Calculated properties

bare α-quartz SiO2(0001), closed by siloxane bridges, etch step (*O)2SiF2 + H2O(g) → (*O)SiF2(OH) + *OH (H2O breaking the Si-O back bond; once the site has reacted with 2 HF), 1.44 nm² surface cell
functional: r²SCAN+rVV10
silicon-oxygen distance in the transition-state geometry, for the bond that forms: 1.79 Å
oxygen-hydrogen distance in the transition-state geometry, for the bond that forms: 1.12 Å
r(O-H) at the TS, bond broken: 1.33 Å
r(Si-O) at the TS, bond broken: 1.89 Å
lower bound on the imaginary frequency of the transition state: 762 cm^-1